[Boltzmann equation in PET-MAD, on a structure that the potential relaxed and DFT didn't] In7AlO12 [P42/nmc], temperature: 300: fractional contribution of the wave-like channel to κ_ph at T = 300 K from the BTE using a machine-learning potential (MLP) = 23.53 %, relative weight of the four-phonon channel in the scattering of phonons that carry heat, from MLIP-based Boltzmann transport at 300 K = 10.6 %, phonon MFP at 50% of cumulative κ_L at 300 K from the Boltzmann transport equation with an MLIP = 17.6 nm, κ_L along a at 300 K (MLIP, BTE) = 2.85 W/mK, lattice contribution to the thermal conductivity along b at 300 K (Boltzmann transport, ML interatomic potential) = 2.85 W/mK, lattice thermal conductivity κ_L in the c direction at 300 K from the phonon BTE with a machine learning interatomic potential = 2.13 W/mK
[Boltzmann equation in PET-MAD, on a structure that the potential relaxed and DFT didn't] Na2TaNbO4 [P-6m2], temperature: 300: fractional contribution of the wave-like channel to κ_ph at T = 300 K from the BTE using a machine-learning potential (MLP) = 0.00 %, relative weight of the four-phonon channel in the scattering of phonons that carry heat, from MLIP-based Boltzmann transport at 300 K = 8.0 %, phonon MFP at 50% of cumulative κ_L at 300 K from the Boltzmann transport equation with an MLIP = 48.8 nm, κ_L along a at 300 K (MLIP, BTE) = 42.47 W/mK, lattice contribution to the thermal conductivity along b at 300 K (Boltzmann transport, ML interatomic potential) = 42.47 W/mK, lattice thermal conductivity κ_L in the c direction at 300 K from the phonon BTE with a machine learning interatomic potential = 4.98 W/mK
[Boltzmann equation in PET-MAD, on a structure that the potential relaxed and DFT didn't] CuInSeS [Pmm2], temperature: 300: fractional contribution of the wave-like channel to κ_ph at T = 300 K from the BTE using a machine-learning potential (MLP) = 1.00 %, relative weight of the four-phonon channel in the scattering of phonons that carry heat, from MLIP-based Boltzmann transport at 300 K = 27.0 %, phonon MFP at 50% of cumulative κ_L at 300 K from the Boltzmann transport equation with an MLIP = 185.1 nm, κ_L along a at 300 K (MLIP, BTE) = 8.06 W/mK, lattice contribution to the thermal conductivity along b at 300 K (Boltzmann transport, ML interatomic potential) = 6.95 W/mK, lattice thermal conductivity κ_L in the c direction at 300 K from the phonon BTE with a machine learning interatomic potential = 5.52 W/mK
[Boltzmann equation in PET-MAD, on a structure that the potential relaxed and DFT didn't] SrCaHgAs2 [Cmc21], temperature: 300: fractional contribution of the wave-like channel to κ_ph at T = 300 K from the BTE using a machine-learning potential (MLP) = 13.53 %, relative weight of the four-phonon channel in the scattering of phonons that carry heat, from MLIP-based Boltzmann transport at 300 K = 10.8 %, phonon MFP at 50% of cumulative κ_L at 300 K from the Boltzmann transport equation with an MLIP = 13.5 nm, κ_L along a at 300 K (MLIP, BTE) = 1.22 W/mK, lattice contribution to the thermal conductivity along b at 300 K (Boltzmann transport, ML interatomic potential) = 0.53 W/mK, lattice thermal conductivity κ_L in the c direction at 300 K from the phonon BTE with a machine learning interatomic potential = 0.82 W/mK
[Boltzmann equation in PET-MAD, on a structure that the potential relaxed and DFT didn't] ZnBe4Te5 [I-4m2], temperature: 300: fractional contribution of the wave-like channel to κ_ph at T = 300 K from the BTE using a machine-learning potential (MLP) = 0.52 %, relative weight of the four-phonon channel in the scattering of phonons that carry heat, from MLIP-based Boltzmann transport at 300 K = 8.9 %, phonon MFP at 50% of cumulative κ_L at 300 K from the Boltzmann transport equation with an MLIP = 125.4 nm, κ_L along a at 300 K (MLIP, BTE) = 31.93 W/mK, lattice contribution to the thermal conductivity along b at 300 K (Boltzmann transport, ML interatomic potential) = 31.93 W/mK, lattice thermal conductivity κ_L in the c direction at 300 K from the phonon BTE with a machine learning interatomic potential = 17.59 W/mK
[Boltzmann equation in PET-MAD, on a structure that the potential relaxed and DFT didn't] Tl2Ca2O5 [Cmc21], temperature: 300: fractional contribution of the wave-like channel to κ_ph at T = 300 K from the BTE using a machine-learning potential (MLP) = 14.44 %, relative weight of the four-phonon channel in the scattering of phonons that carry heat, from MLIP-based Boltzmann transport at 300 K = 6.8 %, phonon MFP at 50% of cumulative κ_L at 300 K from the Boltzmann transport equation with an MLIP = 13.9 nm, κ_L along a at 300 K (MLIP, BTE) = 4.46 W/mK, lattice contribution to the thermal conductivity along b at 300 K (Boltzmann transport, ML interatomic potential) = 2.60 W/mK, lattice thermal conductivity κ_L in the c direction at 300 K from the phonon BTE with a machine learning interatomic potential = 2.01 W/mK
[Boltzmann equation in PET-MAD, on a structure that the potential relaxed and DFT didn't] Th2P2Te [P-3m1], temperature: 300, grain: 50: fractional contribution of the wave-like channel to κ_ph at T = 300 K from the BTE using a machine-learning potential (MLP) = 0.52 %, relative weight of the four-phonon channel in the scattering of phonons that carry heat, from MLIP-based Boltzmann transport at 300 K = 16.1 %, phonon MFP at 50% of cumulative κ_L at 300 K from the Boltzmann transport equation with an MLIP = 33.0 nm, κ_L along a at 300 K (MLIP, BTE) = 5.22 W/mK, lattice contribution to the thermal conductivity along b at 300 K (Boltzmann transport, ML interatomic potential) = 5.22 W/mK, lattice thermal conductivity κ_L in the c direction at 300 K from the phonon BTE with a machine learning interatomic potential = 4.16 W/mK
[Boltzmann equation in PET-MAD, on a structure that the potential relaxed and DFT didn't] Mg3Cd3Sb4 [Pa-3], temperature: 300: fractional contribution of the wave-like channel to κ_ph at T = 300 K from the BTE using a machine-learning potential (MLP) = 37.93 %, relative weight of the four-phonon channel in the scattering of phonons that carry heat, from MLIP-based Boltzmann transport at 300 K = 11.8 %, phonon MFP at 50% of cumulative κ_L at 300 K from the Boltzmann transport equation with an MLIP = 48.0 nm, κ_L along a at 300 K (MLIP, BTE) = 0.55 W/mK, lattice contribution to the thermal conductivity along b at 300 K (Boltzmann transport, ML interatomic potential) = 0.55 W/mK, lattice thermal conductivity κ_L in the c direction at 300 K from the phonon BTE with a machine learning interatomic potential = 0.55 W/mK
[Boltzmann equation in PET-MAD, on a structure that the potential relaxed and DFT didn't] GeSi2N4 [Fd-3m], temperature: 300: fractional contribution of the wave-like channel to κ_ph at T = 300 K from the BTE using a machine-learning potential (MLP) = 2.25 %, relative weight of the four-phonon channel in the scattering of phonons that carry heat, from MLIP-based Boltzmann transport at 300 K = 1.2 %, phonon MFP at 50% of cumulative κ_L at 300 K from the Boltzmann transport equation with an MLIP = 213.9 nm, κ_L along a at 300 K (MLIP, BTE) = 79.03 W/mK, lattice contribution to the thermal conductivity along b at 300 K (Boltzmann transport, ML interatomic potential) = 79.03 W/mK, lattice thermal conductivity κ_L in the c direction at 300 K from the phonon BTE with a machine learning interatomic potential = 79.03 W/mK
[Boltzmann equation in PET-MAD, on a structure that the potential relaxed and DFT didn't] Si3As4 [P21/m], temperature: 300: fractional contribution of the wave-like channel to κ_ph at T = 300 K from the BTE using a machine-learning potential (MLP) = 0.53 %, relative weight of the four-phonon channel in the scattering of phonons that carry heat, from MLIP-based Boltzmann transport at 300 K = 8.2 %, phonon MFP at 50% of cumulative κ_L at 300 K from the Boltzmann transport equation with an MLIP = 112.0 nm, κ_L along a at 300 K (MLIP, BTE) = 6.30 W/mK, lattice contribution to the thermal conductivity along b at 300 K (Boltzmann transport, ML interatomic potential) = 28.72 W/mK, lattice thermal conductivity κ_L in the c direction at 300 K from the phonon BTE with a machine learning interatomic potential = 2.53 W/mK
[Boltzmann equation in PET-MAD, on a structure that the potential relaxed and DFT didn't] NbMo5Ge5As7 [Cm], temperature: 300: fractional contribution of the wave-like channel to κ_ph at T = 300 K from the BTE using a machine-learning potential (MLP) = 3.08 %, relative weight of the four-phonon channel in the scattering of phonons that carry heat, from MLIP-based Boltzmann transport at 300 K = 3.6 %, phonon MFP at 50% of cumulative κ_L at 300 K from the Boltzmann transport equation with an MLIP = 57.1 nm, κ_L along a at 300 K (MLIP, BTE) = 9.38 W/mK, lattice contribution to the thermal conductivity along b at 300 K (Boltzmann transport, ML interatomic potential) = 8.78 W/mK, lattice thermal conductivity κ_L in the c direction at 300 K from the phonon BTE with a machine learning interatomic potential = 10.00 W/mK
[Boltzmann equation in PET-MAD, on a structure that the potential relaxed and DFT didn't] Ag2CdSiTe4 [I-42m], temperature: 300: fractional contribution of the wave-like channel to κ_ph at T = 300 K from the BTE using a machine-learning potential (MLP) = 6.30 %, relative weight of the four-phonon channel in the scattering of phonons that carry heat, from MLIP-based Boltzmann transport at 300 K = 20.2 %, phonon MFP at 50% of cumulative κ_L at 300 K from the Boltzmann transport equation with an MLIP = 64.8 nm, κ_L along a at 300 K (MLIP, BTE) = 1.37 W/mK, lattice contribution to the thermal conductivity along b at 300 K (Boltzmann transport, ML interatomic potential) = 1.37 W/mK, lattice thermal conductivity κ_L in the c direction at 300 K from the phonon BTE with a machine learning interatomic potential = 1.26 W/mK
[Boltzmann equation in PET-MAD, on a structure that the potential relaxed and DFT didn't] BeZn8As6 [P21], temperature: 300: fractional contribution of the wave-like channel to κ_ph at T = 300 K from the BTE using a machine-learning potential (MLP) = 25.18 %, relative weight of the four-phonon channel in the scattering of phonons that carry heat, from MLIP-based Boltzmann transport at 300 K = 9.9 %, phonon MFP at 50% of cumulative κ_L at 300 K from the Boltzmann transport equation with an MLIP = 28.4 nm, κ_L along a at 300 K (MLIP, BTE) = 1.26 W/mK, lattice contribution to the thermal conductivity along b at 300 K (Boltzmann transport, ML interatomic potential) = 1.44 W/mK, lattice thermal conductivity κ_L in the c direction at 300 K from the phonon BTE with a machine learning interatomic potential = 1.30 W/mK
[Boltzmann equation in PET-OMat, on a structure that the potential relaxed and DFT didn't] Rb2Ni2S3O12 [P213], temperature: 300: fractional contribution of the wave-like channel to κ_ph at T = 300 K from the BTE using a machine-learning potential (MLP) = 49.00 %, relative weight of the four-phonon channel in the scattering of phonons that carry heat, from MLIP-based Boltzmann transport at 300 K = 14.0 %, phonon MFP at 50% of cumulative κ_L at 300 K from the Boltzmann transport equation with an MLIP = 15.6 nm, κ_L along a at 300 K (MLIP, BTE) = 0.94 W/mK, lattice contribution to the thermal conductivity along b at 300 K (Boltzmann transport, ML interatomic potential) = 0.94 W/mK, lattice thermal conductivity κ_L in the c direction at 300 K from the phonon BTE with a machine learning interatomic potential = 0.94 W/mK
[Boltzmann equation in PET-MAD, on a structure that the potential relaxed and DFT didn't] KBiTe2 [Fd-3m], temperature: 300: fractional contribution of the wave-like channel to κ_ph at T = 300 K from the BTE using a machine-learning potential (MLP) = 28.25 %, relative weight of the four-phonon channel in the scattering of phonons that carry heat, from MLIP-based Boltzmann transport at 300 K = 10.3 %, phonon MFP at 50% of cumulative κ_L at 300 K from the Boltzmann transport equation with an MLIP = 7.4 nm, κ_L along a at 300 K (MLIP, BTE) = 0.83 W/mK, lattice contribution to the thermal conductivity along b at 300 K (Boltzmann transport, ML interatomic potential) = 0.83 W/mK, lattice thermal conductivity κ_L in the c direction at 300 K from the phonon BTE with a machine learning interatomic potential = 0.83 W/mK
[Boltzmann equation in PET-MAD, on a structure that the potential relaxed and DFT didn't] Cs2Li3GaO4 [Ibam], temperature: 300: fractional contribution of the wave-like channel to κ_ph at T = 300 K from the BTE using a machine-learning potential (MLP) = 12.90 %, relative weight of the four-phonon channel in the scattering of phonons that carry heat, from MLIP-based Boltzmann transport at 300 K = 17.9 %, phonon MFP at 50% of cumulative κ_L at 300 K from the Boltzmann transport equation with an MLIP = 12.4 nm, κ_L along a at 300 K (MLIP, BTE) = 6.21 W/mK, lattice contribution to the thermal conductivity along b at 300 K (Boltzmann transport, ML interatomic potential) = 4.92 W/mK, lattice thermal conductivity κ_L in the c direction at 300 K from the phonon BTE with a machine learning interatomic potential = 1.99 W/mK
[Boltzmann equation in PET-MAD, on a structure that the potential relaxed and DFT didn't] Cs2TlCuTiTe4 [P212121], temperature: 300: fractional contribution of the wave-like channel to κ_ph at T = 300 K from the BTE using a machine-learning potential (MLP) = 41.81 %, relative weight of the four-phonon channel in the scattering of phonons that carry heat, from MLIP-based Boltzmann transport at 300 K = 13.6 %, phonon MFP at 50% of cumulative κ_L at 300 K from the Boltzmann transport equation with an MLIP = 10.5 nm, κ_L along a at 300 K (MLIP, BTE) = 0.19 W/mK, lattice contribution to the thermal conductivity along b at 300 K (Boltzmann transport, ML interatomic potential) = 0.31 W/mK, lattice thermal conductivity κ_L in the c direction at 300 K from the phonon BTE with a machine learning interatomic potential = 0.17 W/mK
[Boltzmann equation in PET-MAD, on a structure that the potential relaxed and DFT didn't] MgAlSbTe [R3m], temperature: 300: fractional contribution of the wave-like channel to κ_ph at T = 300 K from the BTE using a machine-learning potential (MLP) = 0.55 %, relative weight of the four-phonon channel in the scattering of phonons that carry heat, from MLIP-based Boltzmann transport at 300 K = 20.3 %, phonon MFP at 50% of cumulative κ_L at 300 K from the Boltzmann transport equation with an MLIP = 115.5 nm, κ_L along a at 300 K (MLIP, BTE) = 20.82 W/mK, lattice contribution to the thermal conductivity along b at 300 K (Boltzmann transport, ML interatomic potential) = 20.82 W/mK, lattice thermal conductivity κ_L in the c direction at 300 K from the phonon BTE with a machine learning interatomic potential = 14.47 W/mK
[Boltzmann equation in PET-MAD, on a structure that the potential relaxed and DFT didn't] LaAlB2O6 [R-3], temperature: 300: fractional contribution of the wave-like channel to κ_ph at T = 300 K from the BTE using a machine-learning potential (MLP) = 17.33 %, relative weight of the four-phonon channel in the scattering of phonons that carry heat, from MLIP-based Boltzmann transport at 300 K = 9.7 %, phonon MFP at 50% of cumulative κ_L at 300 K from the Boltzmann transport equation with an MLIP = 3.2 nm, κ_L along a at 300 K (MLIP, BTE) = 3.33 W/mK, lattice contribution to the thermal conductivity along b at 300 K (Boltzmann transport, ML interatomic potential) = 3.33 W/mK, lattice thermal conductivity κ_L in the c direction at 300 K from the phonon BTE with a machine learning interatomic potential = 2.26 W/mK
[Boltzmann equation in PET-MAD, on a structure that the potential relaxed and DFT didn't] ZnGeTeO6 [P42nm], temperature: 300, grain: 20: fractional contribution of the wave-like channel to κ_ph at T = 300 K from the BTE using a machine-learning potential (MLP) = 2.78 %, relative weight of the four-phonon channel in the scattering of phonons that carry heat, from MLIP-based Boltzmann transport at 300 K = 4.5 %, phonon MFP at 50% of cumulative κ_L at 300 K from the Boltzmann transport equation with an MLIP = 59.5 nm, κ_L along a at 300 K (MLIP, BTE) = 14.58 W/mK, lattice contribution to the thermal conductivity along b at 300 K (Boltzmann transport, ML interatomic potential) = 14.58 W/mK, lattice thermal conductivity κ_L in the c direction at 300 K from the phonon BTE with a machine learning interatomic potential = 16.45 W/mK
[Boltzmann equation in PET-OMat, on a structure that the potential relaxed and DFT didn't] CaV2O5 [Pmmn], temperature: 300: fractional contribution of the wave-like channel to κ_ph at T = 300 K from the BTE using a machine-learning potential (MLP) = 7.68 %, relative weight of the four-phonon channel in the scattering of phonons that carry heat, from MLIP-based Boltzmann transport at 300 K = 10.0 %, phonon MFP at 50% of cumulative κ_L at 300 K from the Boltzmann transport equation with an MLIP = 6.9 nm, κ_L along a at 300 K (MLIP, BTE) = 4.12 W/mK, lattice contribution to the thermal conductivity along b at 300 K (Boltzmann transport, ML interatomic potential) = 5.03 W/mK, lattice thermal conductivity κ_L in the c direction at 300 K from the phonon BTE with a machine learning interatomic potential = 2.61 W/mK
[Boltzmann equation in PET-MAD, on a structure that the potential relaxed and DFT didn't] YAM (Y4Al2O9), temperature: 300: fractional contribution of the wave-like channel to κ_ph at T = 300 K from the BTE using a machine-learning potential (MLP) = 31.18 %, relative weight of the four-phonon channel in the scattering of phonons that carry heat, from MLIP-based Boltzmann transport at 300 K = 4.6 %, phonon MFP at 50% of cumulative κ_L at 300 K from the Boltzmann transport equation with an MLIP = 24.2 nm, κ_L along a at 300 K (MLIP, BTE) = 2.80 W/mK, lattice contribution to the thermal conductivity along b at 300 K (Boltzmann transport, ML interatomic potential) = 2.03 W/mK, lattice thermal conductivity κ_L in the c direction at 300 K from the phonon BTE with a machine learning interatomic potential = 2.11 W/mK
[Boltzmann equation in PET-OMat, on a structure that the potential relaxed and DFT didn't] MgNi2Mn3O8 [C2221], temperature: 300: fractional contribution of the wave-like channel to κ_ph at T = 300 K from the BTE using a machine-learning potential (MLP) = 2.85 %, relative weight of the four-phonon channel in the scattering of phonons that carry heat, from MLIP-based Boltzmann transport at 300 K = 2.4 %, phonon MFP at 50% of cumulative κ_L at 300 K from the Boltzmann transport equation with an MLIP = 112.1 nm, κ_L along a at 300 K (MLIP, BTE) = 14.50 W/mK, lattice contribution to the thermal conductivity along b at 300 K (Boltzmann transport, ML interatomic potential) = 15.77 W/mK, lattice thermal conductivity κ_L in the c direction at 300 K from the phonon BTE with a machine learning interatomic potential = 17.28 W/mK
[Boltzmann equation in PET-MAD, on a structure that the potential relaxed and DFT didn't] NaCaI3 [R3c], temperature: 300: fractional contribution of the wave-like channel to κ_ph at T = 300 K from the BTE using a machine-learning potential (MLP) = 13.00 %, relative weight of the four-phonon channel in the scattering of phonons that carry heat, from MLIP-based Boltzmann transport at 300 K = 16.0 %, phonon MFP at 50% of cumulative κ_L at 300 K from the Boltzmann transport equation with an MLIP = 21.0 nm, κ_L along a at 300 K (MLIP, BTE) = 0.75 W/mK, lattice contribution to the thermal conductivity along b at 300 K (Boltzmann transport, ML interatomic potential) = 0.75 W/mK, lattice thermal conductivity κ_L in the c direction at 300 K from the phonon BTE with a machine learning interatomic potential = 1.00 W/mK
[Boltzmann equation in PET-MAD, on a structure that the potential relaxed and DFT didn't] Cu2HgSiTe4 [Pc], temperature: 300: fractional contribution of the wave-like channel to κ_ph at T = 300 K from the BTE using a machine-learning potential (MLP) = 4.61 %, relative weight of the four-phonon channel in the scattering of phonons that carry heat, from MLIP-based Boltzmann transport at 300 K = 15.4 %, phonon MFP at 50% of cumulative κ_L at 300 K from the Boltzmann transport equation with an MLIP = 86.2 nm, κ_L along a at 300 K (MLIP, BTE) = 1.83 W/mK, lattice contribution to the thermal conductivity along b at 300 K (Boltzmann transport, ML interatomic potential) = 1.59 W/mK, lattice thermal conductivity κ_L in the c direction at 300 K from the phonon BTE with a machine learning interatomic potential = 1.85 W/mK
[Boltzmann equation in PET-MAD, on a structure that the potential relaxed and DFT didn't] Cs6CdTl6Pb6 [R-3], temperature: 300: fractional contribution of the wave-like channel to κ_ph at T = 300 K from the BTE using a machine-learning potential (MLP) = 34.60 %, relative weight of the four-phonon channel in the scattering of phonons that carry heat, from MLIP-based Boltzmann transport at 300 K = 13.2 %, phonon MFP at 50% of cumulative κ_L at 300 K from the Boltzmann transport equation with an MLIP = 22.0 nm, κ_L along a at 300 K (MLIP, BTE) = 0.19 W/mK, lattice contribution to the thermal conductivity along b at 300 K (Boltzmann transport, ML interatomic potential) = 0.19 W/mK, lattice thermal conductivity κ_L in the c direction at 300 K from the phonon BTE with a machine learning interatomic potential = 0.20 W/mK
[Boltzmann equation in PET-MAD, on a structure that the potential relaxed and DFT didn't] CuPdO2 [Pmmm], temperature: 300: fractional contribution of the wave-like channel to κ_ph at T = 300 K from the BTE using a machine-learning potential (MLP) = 0.30 %, relative weight of the four-phonon channel in the scattering of phonons that carry heat, from MLIP-based Boltzmann transport at 300 K = 8.4 %, phonon MFP at 50% of cumulative κ_L at 300 K from the Boltzmann transport equation with an MLIP = 73.5 nm, κ_L along a at 300 K (MLIP, BTE) = 31.26 W/mK, lattice contribution to the thermal conductivity along b at 300 K (Boltzmann transport, ML interatomic potential) = 57.89 W/mK, lattice thermal conductivity κ_L in the c direction at 300 K from the phonon BTE with a machine learning interatomic potential = 34.61 W/mK
[Boltzmann equation in PET-MAD, on a structure that the potential relaxed and DFT didn't] CaAs2O6 [P-31m], temperature: 300: fractional contribution of the wave-like channel to κ_ph at T = 300 K from the BTE using a machine-learning potential (MLP) = 2.21 %, relative weight of the four-phonon channel in the scattering of phonons that carry heat, from MLIP-based Boltzmann transport at 300 K = 3.5 %, phonon MFP at 50% of cumulative κ_L at 300 K from the Boltzmann transport equation with an MLIP = 37.8 nm, κ_L along a at 300 K (MLIP, BTE) = 22.44 W/mK, lattice contribution to the thermal conductivity along b at 300 K (Boltzmann transport, ML interatomic potential) = 22.44 W/mK, lattice thermal conductivity κ_L in the c direction at 300 K from the phonon BTE with a machine learning interatomic potential = 7.79 W/mK
[Boltzmann equation in PET-MAD, on a structure that the potential relaxed and DFT didn't] Mg2ZnSb6 [I4122], temperature: 300: fractional contribution of the wave-like channel to κ_ph at T = 300 K from the BTE using a machine-learning potential (MLP) = 7.35 %, relative weight of the four-phonon channel in the scattering of phonons that carry heat, from MLIP-based Boltzmann transport at 300 K = 10.4 %, phonon MFP at 50% of cumulative κ_L at 300 K from the Boltzmann transport equation with an MLIP = 49.5 nm, κ_L along a at 300 K (MLIP, BTE) = 1.72 W/mK, lattice contribution to the thermal conductivity along b at 300 K (Boltzmann transport, ML interatomic potential) = 1.72 W/mK, lattice thermal conductivity κ_L in the c direction at 300 K from the phonon BTE with a machine learning interatomic potential = 2.21 W/mK
[Boltzmann equation in PET-MAD, on a structure that the potential relaxed and DFT didn't] CdZnS2 [R3m], temperature: 300: fractional contribution of the wave-like channel to κ_ph at T = 300 K from the BTE using a machine-learning potential (MLP) = 1.13 %, relative weight of the four-phonon channel in the scattering of phonons that carry heat, from MLIP-based Boltzmann transport at 300 K = 21.9 %, phonon MFP at 50% of cumulative κ_L at 300 K from the Boltzmann transport equation with an MLIP = 83.7 nm, κ_L along a at 300 K (MLIP, BTE) = 9.28 W/mK, lattice contribution to the thermal conductivity along b at 300 K (Boltzmann transport, ML interatomic potential) = 9.28 W/mK, lattice thermal conductivity κ_L in the c direction at 300 K from the phonon BTE with a machine learning interatomic potential = 8.79 W/mK
[Boltzmann equation in PET-MAD, on a structure that the potential relaxed and DFT didn't] NaYHf2N4 [R-3m], temperature: 300: fractional contribution of the wave-like channel to κ_ph at T = 300 K from the BTE using a machine-learning potential (MLP) = 2.42 %, relative weight of the four-phonon channel in the scattering of phonons that carry heat, from MLIP-based Boltzmann transport at 300 K = 7.8 %, phonon MFP at 50% of cumulative κ_L at 300 K from the Boltzmann transport equation with an MLIP = 19.9 nm, κ_L along a at 300 K (MLIP, BTE) = 13.76 W/mK, lattice contribution to the thermal conductivity along b at 300 K (Boltzmann transport, ML interatomic potential) = 13.76 W/mK, lattice thermal conductivity κ_L in the c direction at 300 K from the phonon BTE with a machine learning interatomic potential = 3.13 W/mK
[Boltzmann equation in PET-MAD, on a structure that the potential relaxed and DFT didn't] Si3P4 [C2/m], temperature: 300: fractional contribution of the wave-like channel to κ_ph at T = 300 K from the BTE using a machine-learning potential (MLP) = 0.00 %, relative weight of the four-phonon channel in the scattering of phonons that carry heat, from MLIP-based Boltzmann transport at 300 K = 7.0 %, phonon MFP at 50% of cumulative κ_L at 300 K from the Boltzmann transport equation with an MLIP = 138.4 nm, κ_L along a at 300 K (MLIP, BTE) = 7.12 W/mK, lattice contribution to the thermal conductivity along b at 300 K (Boltzmann transport, ML interatomic potential) = 59.10 W/mK, lattice thermal conductivity κ_L in the c direction at 300 K from the phonon BTE with a machine learning interatomic potential = 22.59 W/mK